r2SCAN+rVV10 run on tetragonal IIr2La2Si2 (I4/mmm, tetragonal) finished: mass density = 8.38 g/cm^3, cohesive energy per atom = 6.13 eV atom⁻¹, DOS at E_F = 0.225 per eV per atom
r2SCAN meta-GGA run on TiSi2-type titanium digermanide finished: mass density = 6.75 g/cm^3, energy above the convex hull of competing phases = 49 meV/atom, cohesive energy per atom = 4.54 eV atom⁻¹, DOS at E_F = 0.33 per eV per atom [experimental value: density = 6.69 g/cm³ (TiSi2 type, X-ray)]
r2SCAN+rVV10 run on tetragonal PbSe2 (lead diselenide) (I4/mcm, tetragonal) finished: mass density = 7.56 g/cm^3, energy above the convex hull of competing phases = 31 meV/atom, cohesive energy per atom = 3.25 eV atom⁻¹, DOS at E_F = 0.01 per eV per atom
r2SCAN meta-GGA run on orthorhombic NaSCN (sodium rhodanide) (Pmn2_1, orthorhombic) finished: mass density = 1.83 g/cm^3, energy above the convex hull of competing phases = 72 meV/atom, cohesive energy per atom = 4.54 eV atom⁻¹ [experimental value: NaSCN (rhombic, Pnma): density = 1.73 g/cm³ (293 K)]